YSi2 [P6/mmm], As substituting for Si, 6.25% As by r2SCAN meta-GGA → density of states N(E) averaged over approximately EF ± 0.4 eV 0.477 states/eV per atom
ThCr2Si2-type LaCo₂Si₂, substitutional nickel on the cobalt site, 1 out of 10 by DFT (PBEsol) → density of states N(E) averaged over approximately EF ± 0.4 eV 0.823 states/eV per atom, spin polarisation of the electronic states near the Fermi level 1.34 %, M_tot per cell 0.448 μ_B, maximum site-projected spin moment 0.072 μ_B
Nb5TiC6 [C2/m], neutral C vacancy (site 2 of 2), 36-atom cell by HSE06 hybrid DFT → density of states N(E) averaged over approximately EF ± 0.4 eV 0.272 states/eV per atom
Sc₄Ag₂CuAl [R-3m, No. 166], neutral silver on the scandium site (8-fold site), 32-atom host supercell by WC → density of states N(E) averaged over approximately EF ± 0.4 eV 0.868 states/eV per atom
LaRh2PtB [P4/mmm], neutral Pt vacancy, 30-atom cell by HSE06 hybrid DFT → density of states N(E) averaged over approximately EF ± 0.4 eV 0.170 states/eV per atom
FeGa5 [I4/mcm] by WC → density of states N(E) averaged over approximately EF ± 0.4 eV 0.601 states/eV per atom, spin polarisation of the electronic states near the Fermi level -21.79 %, maximum site-projected spin moment 0.582 μ_B
ordered Hf₀.₇₅Zr₀.₂₅C [Pm-3m, No. 221], neutral hafnium vacancy, 32-atom host supercell by DFT (PBEsol) (remark: doubtful: the cell's symmetry or starting geometry may have kept it from a lower structure) → density of states N(E) averaged over approximately EF ± 0.4 eV 0.254 states/eV per atom
Ni3In [P63/mmc], V substituting for In, 16.7% V by optB88-vdW → density of states N(E) averaged over approximately EF ± 0.4 eV 1.159 states/eV per atom, M_tot per cell 0.015 μ_B, maximum site-projected spin moment 0.003 μ_B
HfIrIn [P-62m, No. 189] by HSE06 hybrid DFT → density of states N(E) averaged over approximately EF ± 0.4 eV 0.200 states/eV per atom
ordered TaW₀.₈Mo₀.₂ [P4/mmm, No. 123], substitutional zirconium on the tantalum site (site 3 of 3), 1 out of 20 by DFT (PBEsol) → density of states N(E) averaged over approximately EF ± 0.4 eV 0.774 states/eV per atom
IrSn2 [Fm-3m], Pt substituting for Ir, 1 in 8 by HSE06 hybrid DFT → density of states N(E) averaged over approximately EF ± 0.4 eV 0.334 states/eV per atom
Sc₆IrSe₂ [P-62m, No. 189] by BEEF-vdW → density of states N(E) averaged over approximately EF ± 0.4 eV 1.066 states/eV per atom
Ba₂TaO₄ [I4/mmm, No. 139] by BEEF-vdW → density of states N(E) averaged over approximately EF ± 0.4 eV 0.346 states/eV per atom
Rb₂TcF₆ [P-3m1, No. 164], neutral interstitial rubidium, 27-atom host supercell by DFT (PBEsol) (remark: doubtful: the average over energy may be far from the value at the Fermi level itself, and can even change the other way) → density of states N(E) averaged over approximately EF ± 0.4 eV 0.898 states/eV per atom
RuRhCoAl3 [P4mm], Zn substituting for Al (next to 4 Rh and 4 Ru), 1 in 12 by r2SCAN meta-GGA → density of states N(E) averaged over approximately EF ± 0.4 eV 0.414 states/eV per atom
Fe3Co3Ga2 [Pmmm] by rev-vdW-DF2 → density of states N(E) averaged over approximately EF ± 0.4 eV 0.825 states/eV per atom, spin polarisation of the electronic states near the Fermi level -26.11 %, maximum site-projected spin moment 2.656 μ_B